Simulation summary

Formula  Symmetry  Functional  Remark  Hole eff. mass (directional harmonic avg.) [m0]
Cs₂Ag₄BrCl₅  Amm2, orthorhombic  PBEsol  doubtful  1.581